Calculated properties

| Crystal | Symmetry | Theory | Result |
|---|---|---|---|
| La2Pd5Cu5 | Pmmm | r2SCAN | mean atoms-in-molecules (AIM) charge on La 1.60 e; mean atoms-in-molecules (AIM) charge on Pd -0.56 e; mean atoms-in-molecules (AIM) charge on Cu -0.08 e |
| MgTiPd2Al2 | P-3m1 | r2SCAN | mean atoms-in-molecules (AIM) charge on Mg 1.59 e; mean atoms-in-molecules (AIM) charge on Ti 1.24 e; mean atoms-in-molecules (AIM) charge on Pd -2.61 e; mean atoms-in-molecules (AIM) charge on Al 1.19 e |
| Rb2NaMg2H7 | I4/mmm | r2SCAN | mean atoms-in-molecules (AIM) charge on Rb 0.76 e; mean atoms-in-molecules (AIM) charge on Na 0.89 e; mean atoms-in-molecules (AIM) charge on Mg 1.65 e; mean atoms-in-molecules (AIM) charge on H -0.82 e |
| K2MgPd3F12 | C2/m | r2SCAN | mean atoms-in-molecules (AIM) charge on K 0.94 e; mean atoms-in-molecules (AIM) charge on Mg 1.80 e; mean atoms-in-molecules (AIM) charge on Pd 1.52 e; mean atoms-in-molecules (AIM) charge on F -0.69 e |
| SrPtCu2 | R3m | r2SCAN | mean atoms-in-molecules (AIM) charge on Sr 1.40 e; mean atoms-in-molecules (AIM) charge on Pt -1.19 e; mean atoms-in-molecules (AIM) charge on Cu -0.11 e |
| TaWCrMn | F-43m | r2SCAN | mean atoms-in-molecules (AIM) charge on Ta 0.78 e; mean atoms-in-molecules (AIM) charge on W -0.33 e; mean atoms-in-molecules (AIM) charge on Cr -0.01 e; mean atoms-in-molecules (AIM) charge on Mn -0.44 e |
| K3P11 | Pbcn | r2SCAN+rVV10 | mean atoms-in-molecules (AIM) charge on K 0.81 e; mean atoms-in-molecules (AIM) charge on P -0.22 e |
| NaBr2Cl6 | C2/c | r2SCAN+rVV10 | mean atoms-in-molecules (AIM) charge on Na 0.89 e; mean atoms-in-molecules (AIM) charge on Br 0.33 e; mean atoms-in-molecules (AIM) charge on Cl -0.26 e |
| Ca2Pt2AsP | Pmc21 | r2SCAN | mean atoms-in-molecules (AIM) charge on Ca 1.45 e; mean atoms-in-molecules (AIM) charge on Pt -0.83 e; mean atoms-in-molecules (AIM) charge on As -0.79 e; mean atoms-in-molecules (AIM) charge on P -0.46 e |
| Nb2V3W6 | C2/m | r2SCAN | mean atoms-in-molecules (AIM) charge on Nb 0.28 e; mean atoms-in-molecules (AIM) charge on V 0.67 e; mean atoms-in-molecules (AIM) charge on W -0.43 e |
| Er2Ni2Sn | P4/mbm | r2SCAN | mean atoms-in-molecules (AIM) charge on Er 1.47 e; mean atoms-in-molecules (AIM) charge on Ni -1.06 e; mean atoms-in-molecules (AIM) charge on Sn -0.82 e |
| Co3Pt12Zn | P4/mmm | r2SCAN | mean atoms-in-molecules (AIM) charge on Co 0.79 e; mean atoms-in-molecules (AIM) charge on Pt -0.26 e; mean atoms-in-molecules (AIM) charge on Zn 0.80 e |
| MgAu2F8 | I-4 | r2SCAN | mean atoms-in-molecules (AIM) charge on Mg 1.82 e; mean atoms-in-molecules (AIM) charge on Au 1.56 e; mean atoms-in-molecules (AIM) charge on F -0.62 e |
| Y4AgInO | Cmcm | r2SCAN | mean atoms-in-molecules (AIM) charge on Y 1.54 e; mean atoms-in-molecules (AIM) charge on Ag -2.31 e; mean atoms-in-molecules (AIM) charge on In -2.31 e; mean atoms-in-molecules (AIM) charge on O -1.56 e |
| Pd3Cu2Au6 | P-1 | r2SCAN | mean atoms-in-molecules (AIM) charge on Pd 0.00 e; mean atoms-in-molecules (AIM) charge on Cu 0.38 e; mean atoms-in-molecules (AIM) charge on Au -0.13 e |
| Cs4Pu3Si4O17 | P1 | r2SCAN+U | mean atoms-in-molecules (AIM) charge on Cs 0.89 e; mean atoms-in-molecules (AIM) charge on Pu 2.67 e; mean atoms-in-molecules (AIM) charge on Si 3.31 e; mean atoms-in-molecules (AIM) charge on O -1.46 e |
| CaCuAgSn2 | I-4m2 | r2SCAN | mean atoms-in-molecules (AIM) charge on Ca 1.43 e; mean atoms-in-molecules (AIM) charge on Cu -0.20 e; mean atoms-in-molecules (AIM) charge on Ag -0.44 e; mean atoms-in-molecules (AIM) charge on Sn -0.39 e |
| LaMg3Ni8 | R3m | r2SCAN | mean atoms-in-molecules (AIM) charge on La 1.14 e; mean atoms-in-molecules (AIM) charge on Mg 1.57 e; mean atoms-in-molecules (AIM) charge on Ni -0.73 e |
| Rb2BaTlAs2 | Pmc21 | r2SCAN+rVV10 | mean atoms-in-molecules (AIM) charge on Rb 0.70 e; mean atoms-in-molecules (AIM) charge on Ba 1.30 e; mean atoms-in-molecules (AIM) charge on Tl 0.00 e; mean atoms-in-molecules (AIM) charge on As -1.36 e |
| CaLaPS | R3m | r2SCAN+rVV10 | mean atoms-in-molecules (AIM) charge on Ca 1.49 e; mean atoms-in-molecules (AIM) charge on La 1.77 e; mean atoms-in-molecules (AIM) charge on P -1.80 e; mean atoms-in-molecules (AIM) charge on S -1.45 e |
| BaThBr6 | Pmma | r2SCAN+rVV10 | mean atoms-in-molecules (AIM) charge on Ba 1.55 e; mean atoms-in-molecules (AIM) charge on Th 2.49 e; mean atoms-in-molecules (AIM) charge on Br -0.67 e |
| Ba2AgHfSe5 | Cmc21 | r2SCAN+rVV10 | mean atoms-in-molecules (AIM) charge on Ag 0.28 e; mean atoms-in-molecules (AIM) charge on Ba 1.44 e; mean atoms-in-molecules (AIM) charge on Hf 2.12 e; mean atoms-in-molecules (AIM) charge on Se -1.05 e |
| HfFeIr | Imma | r2SCAN | mean atoms-in-molecules (AIM) charge on Hf 1.63 e; mean atoms-in-molecules (AIM) charge on Fe 0.10 e; mean atoms-in-molecules (AIM) charge on Ir -1.73 e |
| NiPdGa | Pnma | r2SCAN | mean atoms-in-molecules (AIM) charge on Ni -0.08 e; mean atoms-in-molecules (AIM) charge on Pd -0.41 e; mean atoms-in-molecules (AIM) charge on Ga 0.49 e |